Computed values

PuNbO4 (C2/c) | r2SCAN | particle elongation (Gibbs–Wulff construction): 1.15 | flatness of the minimum-surface-energy crystal shape: 1.36 | largest {hkl} Wulff area fraction: 27 % | weighted surface energy γ̄ (Wulff shape): 0.94 J/m2 | formation energy E_f of 5 nm NPs: -3.166 eV/atom | sphericity of the equilibrium crystal shape: 0.911
orthorhombic Y3Cu9Al2 (#71) | r²SCAN+rVV10 | particle elongation (Gibbs–Wulff construction): 1.05 | flatness of the minimum-surface-energy crystal shape: 1.023 | largest {hkl} Wulff area fraction: 36 % | weighted surface energy γ̄ (Wulff shape): 1.62 J/m2 | formation energy E_f of 5 nm NPs: -0.076 eV/atom | sphericity of the equilibrium crystal shape: 0.96
tetragonal TaNi5Cu2 (#139) | r2SCAN | particle elongation (Gibbs–Wulff construction): 1 | flatness of the minimum-surface-energy crystal shape: 1.22 | weighted surface energy γ̄ (Wulff shape): 2.251 J/m2 | formation energy E_f of 5 nm NPs: 0.058 eV/atom | sphericity of the equilibrium crystal shape: 0.93
cubic Ca6ZrS8 (#225) | r2SCAN | particle elongation (Gibbs–Wulff construction): 1 | flatness of the minimum-surface-energy crystal shape: 1 | largest {hkl} Wulff area fraction: 100 % | weighted surface energy γ̄ (Wulff shape): 0.511 J/m2 | formation energy E_f of 5 nm NPs: -2.226 eV/atom | sphericity of the equilibrium crystal shape: 0.81
tetragonal Hf4CdGa10Al (#99) | r²SCAN+rVV10 | particle elongation (Gibbs–Wulff construction): 1 | flatness of the minimum-surface-energy crystal shape: 1.04 | weighted surface energy γ̄ (Wulff shape): 1.39 J/m2 | formation energy E_f of 5 nm NPs: -0.176 eV/atom | sphericity of the equilibrium crystal shape: 0.93 | area fraction of {001} facets in the Wulff shape: 10.8 %
MnGa2S4 (I-4) | r²SCAN+rVV10 | particle elongation (Gibbs–Wulff construction): 1.1 | flatness of the minimum-surface-energy crystal shape: 1 | largest {hkl} Wulff area fraction: 37 % | weighted surface energy γ̄ (Wulff shape): 0.78 J/m2 | formation energy E_f of 5 nm NPs: -0.786 eV/atom | sphericity of the equilibrium crystal shape: 0.96
tetragonal Y5Al2Sn (#140) | r²SCAN+rVV10 | particle elongation (Gibbs–Wulff construction): 1 | flatness of the minimum-surface-energy crystal shape: 1.122 | largest {hkl} Wulff area fraction: 20 % | weighted surface energy γ̄ (Wulff shape): 1.26 J/m2 | formation energy E_f of 5 nm NPs: -0.286 eV/atom | sphericity of the equilibrium crystal shape: 0.98
orthorhombic Y4TeS2 (#63) | r2SCAN | particle elongation (Gibbs–Wulff construction): 1.06 | flatness of the minimum-surface-energy crystal shape: 1.05 | largest {hkl} Wulff area fraction: 46 % | weighted surface energy γ̄ (Wulff shape): 0.795 J/m2 | formation energy E_f of 5 nm NPs: -1.546 eV/atom | sphericity of the equilibrium crystal shape: 0.91
tetragonal Sc4O5 (#87) | r2SCAN | particle elongation (Gibbs–Wulff construction): 1 | flatness of the minimum-surface-energy crystal shape: 1.028 | largest {hkl} Wulff area fraction: 39 % | weighted surface energy γ̄ (Wulff shape): 1.21 J/m2 | formation energy E_f of 5 nm NPs: -3.367 eV/atom | sphericity of the equilibrium crystal shape: 0.91
tetragonal Ca8Bi5Te (#82) | r²SCAN+rVV10 | particle elongation (Gibbs–Wulff construction): 1 | flatness of the minimum-surface-energy crystal shape: 1.014 | weighted surface energy γ̄ (Wulff shape): 0.74 J/m2 | formation energy E_f of 5 nm NPs: -1.000 eV/atom | sphericity of the equilibrium crystal shape: 0.97
ScHf5N4 (C2/m) | r2SCAN | particle elongation (Gibbs–Wulff construction): 1.01 | flatness of the minimum-surface-energy crystal shape: 1.03 | largest {hkl} Wulff area fraction: 59.3 % | weighted surface energy γ̄ (Wulff shape): 1.77 J/m2 | formation energy E_f of 5 nm NPs: -1.369 eV/atom | sphericity of the equilibrium crystal shape: 0.84
tetragonal ScPd8 (#139) | r²SCAN+rVV10 | particle elongation (Gibbs–Wulff construction): 1.02 | flatness of the minimum-surface-energy crystal shape: 1 | largest {hkl} Wulff area fraction: 48 % | weighted surface energy γ̄ (Wulff shape): 1.963 J/m2 | formation energy E_f of 5 nm NPs: -0.184 eV/atom | sphericity of the equilibrium crystal shape: 0.95
orthorhombic Ba3IrO5 (#71) | r2SCAN | particle elongation (Gibbs–Wulff construction): 1.056 | flatness of the minimum-surface-energy crystal shape: 1.1 | largest {hkl} Wulff area fraction: 30 % | weighted surface energy γ̄ (Wulff shape): 0.78 J/m2 | formation energy E_f of 5 nm NPs: -2.169 eV/atom | sphericity of the equilibrium crystal shape: 0.93
cubic Fe7Ni (#229) | r2SCAN | particle elongation (Gibbs–Wulff construction): 1 | flatness of the minimum-surface-energy crystal shape: 1 | weighted surface energy γ̄ (Wulff shape): 2.576 J/m2 | formation energy E_f of 5 nm NPs: 0.184 eV/atom | sphericity of the equilibrium crystal shape: 0.98
cubic Cd3ZnS4 (#215) | r²SCAN+rVV10 | particle elongation (Gibbs–Wulff construction): 1 | flatness of the minimum-surface-energy crystal shape: 1 | largest {hkl} Wulff area fraction: 98.1 % | weighted surface energy γ̄ (Wulff shape): 0.61 J/m2 | formation energy E_f of 5 nm NPs: -0.709 eV/atom | sphericity of the equilibrium crystal shape: 0.91
rhombohedral Sr3ScCrO6 (#167) | r2SCAN | particle elongation (Gibbs–Wulff construction): 1.36 | flatness of the minimum-surface-energy crystal shape: 1 | largest {hkl} Wulff area fraction: 47 % | weighted surface energy γ̄ (Wulff shape): 1.247 J/m2 | formation energy E_f of 5 nm NPs: -3.014 eV/atom | sphericity of the equilibrium crystal shape: 0.93
Hg2CdTeSe2 (Cmc21) | r²SCAN+rVV10 | particle elongation (Gibbs–Wulff construction): 1.42 | flatness of the minimum-surface-energy crystal shape: 1.05 | largest {hkl} Wulff area fraction: 26 % | weighted surface energy γ̄ (Wulff shape): 0.312 J/m2 | formation energy E_f of 5 nm NPs: -0.258 eV/atom | sphericity of the equilibrium crystal shape: 0.91
tetragonal Ac5GeTe4 (#87) | r²SCAN+rVV10 | particle elongation (Gibbs–Wulff construction): 1 | flatness of the minimum-surface-energy crystal shape: 1.019 | largest {hkl} Wulff area fraction: 48 % | weighted surface energy γ̄ (Wulff shape): 0.65 J/m2 | formation energy E_f of 5 nm NPs: -1.467 eV/atom | sphericity of the equilibrium crystal shape: 0.85
orthorhombic Sc4ZnS2 (#63) | r2SCAN | particle elongation (Gibbs–Wulff construction): 1.16 | flatness of the minimum-surface-energy crystal shape: 1.017 | largest {hkl} Wulff area fraction: 54 % | weighted surface energy γ̄ (Wulff shape): 1.07 J/m2 | formation energy E_f of 5 nm NPs: -1.163 eV/atom | sphericity of the equilibrium crystal shape: 0.90
tetragonal Ba3V2O7 (#139) | r2SCAN (remark: with most of the surface rearranged) | particle elongation (Gibbs–Wulff construction): 1 | flatness of the minimum-surface-energy crystal shape: 1.66 | largest {hkl} Wulff area fraction: 46 % | weighted surface energy γ̄ (Wulff shape): 0.55 J/m2 | formation energy E_f of 5 nm NPs: -2.892 eV/atom | sphericity of the equilibrium crystal shape: 0.85
Dy4GeTe3 (Cmmm) | r²SCAN+rVV10 | particle elongation (Gibbs–Wulff construction): 1.03 | flatness of the minimum-surface-energy crystal shape: 1.01 | largest {hkl} Wulff area fraction: 67 % | weighted surface energy γ̄ (Wulff shape): 0.73 J/m2 | formation energy E_f of 5 nm NPs: -1.351 eV/atom | sphericity of the equilibrium crystal shape: 0.81
Y3GaTe2 (Immm) | r²SCAN+rVV10 | particle elongation (Gibbs–Wulff construction): 1.11 | flatness of the minimum-surface-energy crystal shape: 1.052 | largest {hkl} Wulff area fraction: 45 % | weighted surface energy γ̄ (Wulff shape): 0.76 J/m2 | formation energy E_f of 5 nm NPs: -1.141 eV/atom | sphericity of the equilibrium crystal shape: 0.84
rhombohedral calcium zirconium borate (CaZr(BO3)2) (#148) | r²SCAN+rVV10 | particle elongation (Gibbs–Wulff construction): 1 | flatness of the minimum-surface-energy crystal shape: 1.03 | largest {hkl} Wulff area fraction: 63 % | weighted surface energy γ̄ (Wulff shape): 0.97 J/m2 | formation energy E_f of 5 nm NPs: -3.118 eV/atom | sphericity of the equilibrium crystal shape: 0.91
MnPt5 (Cmmm) | r2SCAN | particle elongation (Gibbs–Wulff construction): 1.01 | flatness of the minimum-surface-energy crystal shape: 1.07 | weighted surface energy γ̄ (Wulff shape): 1.819 J/m2 | formation energy E_f of 5 nm NPs: -0.134 eV/atom | sphericity of the equilibrium crystal shape: 0.92
hexagonal DyRhIn (#189) | r²SCAN+rVV10 | particle elongation (Gibbs–Wulff construction): 1 | flatness of the minimum-surface-energy crystal shape: 1.05 | weighted surface energy γ̄ (Wulff shape): 1.47 J/m2 | formation energy E_f of 5 nm NPs: -0.623 eV/atom | sphericity of the equilibrium crystal shape: 0.96
Sc5GeS5 (C2/m) | r2SCAN | particle elongation (Gibbs–Wulff construction): 1.02 | flatness of the minimum-surface-energy crystal shape: 1.1 | largest {hkl} Wulff area fraction: 36 % | weighted surface energy γ̄ (Wulff shape): 0.672 J/m2 | formation energy E_f of 5 nm NPs: -1.855 eV/atom | sphericity of the equilibrium crystal shape: 0.82
tetragonal Y10Pb4C3 (#139) | r2SCAN | particle elongation (Gibbs–Wulff construction): 1 | flatness of the minimum-surface-energy crystal shape: 1.66 | largest {hkl} Wulff area fraction: 47 % | weighted surface energy γ̄ (Wulff shape): 0.859 J/m2 | formation energy E_f of 5 nm NPs: -0.543 eV/atom | sphericity of the equilibrium crystal shape: 0.82
CuInTe2 (I-42d) | r²SCAN+rVV10 | particle elongation (Gibbs–Wulff construction): 1.12 | flatness of the minimum-surface-energy crystal shape: 1 | largest {hkl} Wulff area fraction: 52 % | weighted surface energy γ̄ (Wulff shape): 0.498 J/m2 | formation energy E_f of 5 nm NPs: -0.212 eV/atom | sphericity of the equilibrium crystal shape: 0.92
tetragonal Eu2IrH4 (#139) | r2SCAN | particle elongation (Gibbs–Wulff construction): 1.04 | flatness of the minimum-surface-energy crystal shape: 1 | weighted surface energy γ̄ (Wulff shape): 0.544 J/m2 | formation energy E_f of 5 nm NPs: -0.610 eV/atom | sphericity of the equilibrium crystal shape: 0.85
monoclinic Sc6As2S (#12) | r2SCAN | particle elongation (Gibbs–Wulff construction): 1.02 | flatness of the minimum-surface-energy crystal shape: 1.08 | largest {hkl} Wulff area fraction: 43 % | weighted surface energy γ̄ (Wulff shape): 1.083 J/m2 | formation energy E_f of 5 nm NPs: -1.025 eV/atom | sphericity of the equilibrium crystal shape: 0.91
rhombohedral Pb6IrO12 (#148) | r2SCAN | particle elongation (Gibbs–Wulff construction): 1.07 | flatness of the minimum-surface-energy crystal shape: 1 | largest {hkl} Wulff area fraction: 70 % | weighted surface energy γ̄ (Wulff shape): 0.339 J/m2 | formation energy E_f of 5 nm NPs: -0.958 eV/atom | sphericity of the equilibrium crystal shape: 0.89
orthorhombic Hf2TiN (#71) | r2SCAN | particle elongation (Gibbs–Wulff construction): 1.03 | flatness of the minimum-surface-energy crystal shape: 1.06 | largest {hkl} Wulff area fraction: 48 % | weighted surface energy γ̄ (Wulff shape): 2.088 J/m2 | formation energy E_f of 5 nm NPs: -0.742 eV/atom | sphericity of the equilibrium crystal shape: 0.90